Calculated properties

Task: estimate the LAK on r2SCAN geometries result for an O atom (bonded to 2 Ga at 1.77 to 1.78 Å) in amorphous InGaO_x (In/Ga = 1/2) (melt-quench model no. 6, without defects) (remark: such values missed their lab check; a learned potential made the glass).
Answer: quadrupole coupling C_Q of ¹⁷O -6.27 MHz

Q: What does LAK on r2SCAN geometries give for an O atom (bonded to 2 In, 1 Ga and 1 Zn at 1.89 to 2.43 Å) in non-crystalline In–Ga–Zn oxide with [In]:[Ga]:[Zn] = 2:1:1 (melt-quench model no. 8, without defects) (remark: such values missed their lab check; a learned potential made the glass)?
A: The quadrupole coupling C_Q of ¹⁷O is -2.78 MHz.